Simulation summary

Calculations on Ru₂CuAl₃ (No. 123) with SevenNet-l3i5 (machine-learned potential) yield a C44 of 48.07 GPa, a Poisson's ratio (Hill) of 0.343, a longitudinal wave speed cL in a polycrystal of 5.546 km s⁻¹, a vt (polycrystal) of 2.712 km s⁻¹ and a Debye temperature from elastic constants of 380.8 K.

With SevenNet-0 (machine-learned potential), we obtain for Ca₃BeN₂O (No. 123) a mean atomic volume of 14.6 Å³/atom.

With PET-MAD-S 1.6 (machine-learned potential), we obtain for CuAuGa₂S₄ (No. 82) a mean atomic volume of 19.9 Å³/atom.

With QSGW, we obtain for K₂CdSnO₄ (No. 82) a calculated band gap Eg of 4.88 eV.

Calculations on TiCuZnGa (No. 47) (in the unit cell of TiAuZnGa) with HSE06 hybrid DFT yield a calculated band gap Eg of 0.00 eV.

With DFT (PBEsol), we obtain for Hf₂RuZn (No. 123) a DOS within ~0.2 eV of EF of 0.388 states/eV per atom, a mean Fermi velocity ⟨vF⟩ of 3.529 10⁵ m/s, a G_Hill of 70.89 GPa, a polycrystalline Young's modulus (Hill) of 185.3 GPa, a C11 of 265.0 GPa and a C12 of 113.8 GPa.

Calculations on Ru₅Ni (No. 187) with r2SCAN meta-GGA yield a 300 K lattice-scattering resistivity in the basal plane of 10.14 μΩ-cm, a c-axis electron-phonon resistivity at 300 K of 13.93 μΩ-cm, an EPC constant λ of 0.473 and a mean free path of electrons at 300 K of 5.695 nm.

With DD-r2SCANH, we obtain for Mg₂GeO₄ (No. 227) ((001)-plane biaxial strain: +2%) a calculated smallest direct gap of 6.834 eV. As measured, Mg2GeO4 (spinel, Fd-3m) has an optical gap of 5.1 eV (film, spectroscopic ellipsometry).

Calculations on La₂Ag₃Cu (No. 8) with r2SCAN meta-GGA yield a mean atomic volume of 23.3 Å³/atom.

Calculations on Ni₃AgAu₂In₆ (No. 148) ((0001)-plane biaxial strain: +3%) with DFT (PBEsol) yield a mean atomic volume of 20.1 Å³/atom.

Calculations on HfZrLiAg (No. 99) with DFT (PBEsol) yield a DOS within ~0.2 eV of EF of 0.512 states/eV per atom, a direction-averaged Drude plasma frequency of 4.144 eV, an ωp (basal plane) of 4.110 eV, a Drude plasma energy ħω_p along the c axis of 4.213 eV, an orientationally averaged ρλ figure of merit of 15.31 10⁻¹⁶ Ω m² and a ρ0λ within the basal plane of 15.50 10⁻¹⁶ Ω m².

Calculations on TiTaMnNi (No. 216) ((001)-plane biaxial strain: -1%) with r2SCAN meta-GGA yield a mean atomic volume of 13.6 Å³/atom.

Calculations on YAl2 (P6/mmm) (+2% biaxial strain in the (0001) plane) with DFT-LDA yield a lowest Γ-point phonon frequency excluding acoustic modes (imaginary reported as negative) of 158.1 1/cm.

With r2SCAN meta-GGA, we obtain for Ca4TeSF4 (C2/m) (remark: without LO-TO splitting) a top zone-centre optical mode of 350 1/cm.

Calculations on CuAgHgI₄ (No. 82) with GFN1-xTB (tight binding) yield a calculated band gap Eg of 3.06 eV.

Calculations on CaCuPtSi2 (I-4m2) with DFT (PBEsol) (remark: without LO-TO splitting) yield a top zone-centre optical mode of 412 1/cm.

Calculations on Sc2S (P63/mmc) with rMS-RPBEl yield a mean atomic volume of 21.5 Å³/atom.

Calculations on YRuIn₅ (No. 123) with HSE06 hybrid DFT yield a ΔEf of -0.40 eV/atom.

Calculations on wurtzite BeO (No. 186) ((101̄0)-plane biaxial strain: -1%) with DFT (PBEsol) (remark: without LO-TO splitting) yield a top zone-centre optical mode of 882 1/cm. Experimentally, unstrained BeO (bromellite, P63mc) has a highest zone-centre phonon of 1097 cm⁻¹ (Raman).

With HSE06 hybrid DFT, we obtain for Al₄PAs₃ (No. 25) (in the unit cell of Ga₄PAs₃) a calculated band gap Eg of 1.98 eV.

With DFT (PBEsol), we obtain for LuTaN₂O (No. 26) an electron band mass of 0.62 mₑ.

Calculations on rutile MoO₂ (No. 136) with MS-PBEl yield a DOS within ~0.2 eV of EF of 0.197 states/eV per atom, a spin polarisation in the vicinity of the Fermi level of 99.99 % and a maximum atom-resolved spin moment of 1.864 μ_B.

Calculations on LiHfPtIn (No. 216) with r2SCAN meta-GGA yield a direction-averaged lattice contribution to the thermal conductivity at 300 K of 10.33 W/(m·K) and a Tr(κL)/3 at 300 K with zero isotopic mass variance of 10.50 W/(m·K).

With r2SCAN meta-GGA, we obtain for KAg₂ (No. 74) (in the unit cell of KIn₂) a DOS within ~0.2 eV of EF of 0.314 states/eV per atom.